{"compound": "single Ti adatom on monolayer MoS₂ under 1.5% of biaxial tension", "method": "r2SCAN+rVV10", "remark": "may depend on the cell and k-mesh; functionals disagree on its spin", "distance to the closest S atom at the transition state for the easiest surface hop [Å]": 2.31, "height above the topmost atom of the clean surface at the saddle point of the lowest-barrier hop [Å]": 1.51, "QTAIM (Bader) charge at the saddle point of the lowest-barrier hop [e]": 1.12, "absolute value of the Hirshfeld-projected spin moment on the adatom, easiest-hop TS [Bohr magnetons]": 2.25}
{"compound": "isolated Ga adatom on a 1T-SnS₂ monolayer", "method": "r2SCAN+rVV10", "remark": "may depend on the cell and k-mesh", "distance to the closest S atom at the transition state for the easiest surface hop [Å]": 2.63, "height above the topmost atom of the clean surface at the saddle point of the lowest-barrier hop [Å]": 1.90, "QTAIM (Bader) charge at the saddle point of the lowest-barrier hop [e]": 0.66, "absolute value of the Hirshfeld-projected spin moment on the adatom, easiest-hop TS [Bohr magnetons]": 0.00}